Crystal & Symmetry & Case & experiment & Functional & Remark & Result \\
\hline
W3VN4 & P3m1 & - & - & MGGAC & - & density of states within about 0.2 eV of the Fermi level 0.595 states/eV per atom; spin polarisation near the Fermi level 25.65 %; largest spin moment on one atom 0.877 μB \\
ordered Ba$_{0.25}$Sr$_{0.75}$S & P4/mmm & - & - & DFT (PBEsol) & - & hole mass (harmonic mean over directions) 0.512 m_e; shear modulus (Hill average) 31.49 GPa; Young's modulus (Hill average) 78.34 GPa; elastic constant C11 90.33 GPa; elastic constant C12 44.42 GPa \\
ZrPtSSe$_{3}$ & P3m1 & ε$_{biax}$ = +0.75% in the (0001) plane & - & r2SCAN+D3(BJ) & - & lowest optical phonon at the zone centre (negative if imaginary) 27.16 cm⁻¹ \\
Y$_{2}$ZnAl & Fm$\bar{3}$m & - & - & DFT (LDA) & doubtful: it includes the strain energy of another functional's geometry & formation energy -0.40 eV/atom \\
ordered Cd$_{0.5}$Zn$_{0.5}$Se & P$\bar{4}$m2 & ε$_{biax}$ = -1% in the (001) plane & - & Stillinger-Weber (force field) & - & energy relative to the unstrained cell 1.646 meV/atom; mean in-plane stress, positive in tension -1.060 GPa \\
NbRh5 & Cmmm & +2.4% biaxial strain in the (001) plane & - & DFT (PBEsol) & without LO-TO splitting & highest zone-center phonon 235 cm-1 \\
Hf$_{2}$RhNiCu$_{2}$Al$_{2}$ & P$\bar{4}$m2 & - & - & DFT (PBEsol) & - & formation energy -0.56 eV/atom \\
ScRhCuAu & Pmmm & - & - & rev-vdW-DF2 & doubtful: it includes the strain energy of another functional's geometry & formation energy -0.65 eV/atom \\
Sb$_{2}$O$_{5}$ (diantimony pentoxide) & Fdd2 & ε$_{biax}$ = +1% in the (001) plane & unstrained Sb2O5 (phase not stated): refractive index = 2 (mean index) & DFT (PBEsol) & - & lowest optical phonon at the zone centre (negative if imaginary) 90.89 cm⁻¹; mean electronic relative permittivity 4.648; long-wavelength refractive index (mean over directions) 2.156 \\
SrCaAg$_{2}$Au$_{2}$Si$_{4}$ & C222 & keeping the SrCaAg$_{2}$Cu$_{2}$Si$_{4}$ lattice & - & DFT (r2SCAN) & - & mean distance to the nearest neighbour 2.562 Å; mean distance from the Au site to its 4 nearest neighbours 2.541 Å \\
InGa3AlAs5 & Imm2 & - & - & DFT (r2SCAN) & - & lowest optical phonon at the zone centre (negative if imaginary) 52.12 cm⁻¹; mean lattice thermal conductivity at 300 K 20.12 W/(m K); mean lattice thermal conductivity at 300 K with a single isotope of each element 20.35 W/(m K) \\
ZrTaNb$_{2}$ & Fm$\bar{3}$m & - & - & DFT (PBEsol) & - & volume 18.4 Å³/atom \\